DFT results

PBEsol ΔSCF on r2SCAN geometries gives F on O's site next to N on O's site in monoclinic HfO2 (space group P21/c) (charge 0, on the O site with 3 Hf at 2.04 to 2.14 Å and the O site with 4 Hf at 2.14 to 2.25 Å, atom: Hf with 5 O at 2.05 to 2.23 Å, 1 N at 2.11 Å and 1 F at 2.31 Å, 2.1 Å from the defect) (remark: such values missed their lab check, which had only other elements; the frozen core may make Hf's shifts 10 to 20% too large) a core-level Hf 4f binding-energy shift (relative to the perfect crystal) of -0.19 eV. r2SCAN ΔSCF on HSE06 geometries gives a Hf atom (bonded to 7 O at 2.05 to 2.27 Å; 2.7 Å from the defect's centre; 4.0 Å into the orthorhombic Hf0.5Zr0.5O2 from the interface) at interstitial H (charge +1; 4.0 Å into the orthorhombic Hf0.5Zr0.5O2 from the interface) in a stack of amorphous SiO<sub>2</sub> with an orthorhombic Hf<sub>0.5</sub>Zr<sub>0.5</sub>O<sub>2</sub>(100) overlayer (remark: atoms' shifts narrowly missed their lab check; one small model of the interface; the alloy is an ordered stand-in; the frozen core made Hf's shifts 21% too large in test molecules) a core-level Hf 4f binding-energy shift (relative to the mean line inside the orthorhombic Hf0.5Zr0.5O2 without the defect) of 0.19 eV. PBEsol ΔSCF on HSE06 geometries gives a Hf atom (bonded to 7 O at 1.93 to 2.63 Å and 1 H at 1.96 Å; bonded to the added H; 1.3 Å into the monoclinic HfO2 from the interface) at interstitial H (charge -1; 1.2 Å into the monoclinic HfO2 from the interface) in a stack of monoclinic HfO2(001) on amorphous SiO2 (remark: atoms' shifts narrowly missed their lab check; one small model of the interface; the frozen core made Hf's shifts 21% too large in test molecules) a core-level Hf 4f binding-energy shift (relative to the same atom without the defect) of -0.46 eV, an initial-state part of the Hf 4f shift (relative to the same atom without the defect) of -0.37 eV and a final-state (screening) part of the Hf 4f shift (relative to the same atom without the defect) of -0.09 eV. PBEsol ΔSCF on HSE06 geometries gives a Hf atom (bonded to 7 O at 1.95 to 2.81 Å; 1.2 Å into the orthorhombic HfO2 from the interface) in a stack of amorphous Al<sub>2</sub>O<sub>3</sub> with an orthorhombic HfO<sub>2</sub>(100) overlayer (remark: atoms' shifts narrowly missed their lab check; one small model of the interface; the frozen core made Hf's shifts 21% too large in test molecules) a core-level Hf 4f binding-energy shift (relative to the mean line inside the orthorhombic HfO2) of -0.13 eV, an initial-state part of the Hf 4f shift (relative to the mean line inside the orthorhombic HfO2) of -0.22 eV and a final-state (screening) part of the Hf 4f shift (relative to the mean line inside the orthorhombic HfO2) of 0.09 eV. r2SCAN ΔSCF gives the H<sub>i</sub>–H<sub>i</sub> center in hafnium zirconate (space group No. 7) (polar orthorhombic phase, Hf and Zr in alternate (001) planes, charge 0, atom: Hf with 7 O at 2.08 to 2.26 Å and 1 H at 2.43 Å, 2.4 Å from the defect) (remark: such values missed their lab check, which had only other elements; the frozen core may make Hf's shifts 10 to 20% too large) a core-level Hf 4f binding-energy shift (relative to the perfect crystal) of 0.14 eV, an initial-state part of the Hf 4f shift (relative to the perfect crystal) of 0.17 eV and a final-state (screening) part of the Hf 4f shift (relative to the perfect crystal) of -0.03 eV. PBEsol ΔSCF on r2SCAN geometries gives a Hf atom (bonded to 5 O at 1.99 to 2.09 Å; 3.5 Å into the amorphous HfO2 from the electrode's outer plane) in a stack of amorphous HfO2 between TiN(001) electrodes with 5.2 more O per nm² (remark: atoms' shifts narrowly missed their lab check; one small model of the interface; the stack has a lower, rebuilt form; the shift's zero is unsure by a few tenths of an eV; the frozen core made Hf's shifts 21% too large in test molecules) a core-level Hf 4f binding-energy shift (relative to the mean line 3 to 5.5 Å from the metal in the amorphous HfO2) of 0.04 eV, an initial-state part of the Hf 4f shift (relative to the mean line 3 to 5.5 Å from the metal in the amorphous HfO2) of 0.04 eV and a final-state (screening) part of the Hf 4f shift (relative to the mean line 3 to 5.5 Å from the metal in the amorphous HfO2) of 0.00 eV. r2SCAN ΔSCF on HSE06 geometries gives a Hf atom (bonded to 6 O at 1.99 to 2.36 Å; 2.2 Å into the amorphous HfO2 from the interface) in a stack of HfO2 on GaAs(110) (remark: atoms' shifts narrowly missed their lab check; one small model of the interface; the frozen core made Hf's shifts 21% too large in test molecules) a core-level Hf 4f binding-energy shift (relative to the mean line inside the amorphous HfO2) of 0.01 eV. r2SCAN ΔSCF on HSE06 geometries gives a Hf atom (bonded to 5 O at 1.93 to 2.08 Å; 3.4 Å into the amorphous HfO2 from the interface) in a stack of a-La<sub>2</sub>O<sub>3</sub>/a-HfO<sub>2</sub> stack (remark: atoms' shifts narrowly missed their lab check; one small model of the interface; the frozen core made Hf's shifts 21% too large in test molecules) a core-level Hf 4f binding-energy shift (relative to the mean line inside the amorphous HfO2) of -0.35 eV.